DFT results

Hf2Cu2Sn (P4/mbm)
functional: r2SCAN
number of 5p electrons per tin atom in filled states: 3.3
occupied Sn 5p band centre relative to EF: -3.56 eV